First-principles data

Within PBEsol, a neutral gold vacancy (site 2 of 4) in intermetallic VAu6Cu (space group Pmmm, #47) (32-atom simulation cell) is found to have a density of states within about 0.4 eV of the Fermi level of 0.697 states/eV per atom, a net spin moment of the cell of 0.000 μB and a largest spin moment on one atom of 2.499 μB.